- adsorbed CH3OH on Mo(321) with preadsorbed C6H6 at 1.2 per nm², 1.67 nm² cell: rev-vdW-DF2 net charge of the adsorbed species by Bader analysis -0.08 e, adsorption-induced work function change -0.24 eV, highest unscaled harmonic adsorbate frequency ω_max 3166 cm-1
- atomic N adsorbed on Ru(0001) precovered with 1.9 chd per nm², 1.59 nm² cell, chd: 1,3-cyclohexadiene: rev-vdW-DF2 net charge of the adsorbed species by Bader analysis -0.90 e, adsorption-induced work function change 0.22 eV, highest unscaled harmonic adsorbate frequency ω_max 539 cm-1
- CH2CH2OH on EtCp-precovered Rh(111) (1.9 EtCp/nm²), 1.57 nm² cell: rev-vdW-DF2 net charge of the adsorbed species by Bader analysis -0.18 e, adsorption-induced work function change -0.05 eV, highest unscaled harmonic adsorbate frequency ω_max 3442 cm-1
- AlI3 adsorbed on the Al/Ni-terminated (110) surface of NiAl precovered with 1.2 iPr-dad per nm², 1.64 nm² cell, iPr-dad: 1,4-diisopropyl-1,4-diazabutadiene: rev-vdW-DF2 (remark: an adsorbed state may be short-lived) net charge of the adsorbed species by Bader analysis -0.17 e, adsorption-induced work function change 0.57 eV, highest unscaled harmonic adsorbate frequency ω_max 304 cm-1
- CH3CH2I on the (111) surface of iridium precovered with 7.8 chlorine atoms per nm², 1.03 nm² cell: rev-vdW-DF2 (remark: the search may have missed a lower arrangement of the layer) net charge of the adsorbed species by Bader analysis 0.39 e, adsorption-induced work function change -0.90 eV, highest unscaled harmonic adsorbate frequency ω_max 3078 cm-1